Q: What does r²SCAN give for an O atom (bonded to 3 In and 1 Zn; 3.43 Å from the defect) at two interstitial H from a split H2 (charge 0; as one H on metal and a hydroxyl; the metals nearest to either H are Zn at 1.7 Å, Zn at 2.0 Å, In at 2.5 Å, In at 2.6 Å and In at 2.6 Å) in amorphous In-Ga-Zn-O (In:Ga:Zn = 5:1:3) (remark: such values missed their lab check; a learned potential made the glass)?
A: The quadrupole coupling C_Q of ¹⁷O is 1.82 MHz and the field-gradient asymmetry η is 0.63.

Q: What does HSE06 on r²SCAN geometries give for an O atom (bonded to 1 In and 2 Ga at 1.83 to 2.10 Å) in In-Ga-O in the amorphous phase (In:Ga at. ratio 1:1) (pristine structure from quench run 7) (remark: such values missed their lab check; a learned potential made the glass)?
A: The quadrupole coupling C_Q of ¹⁷O is 5.28 MHz.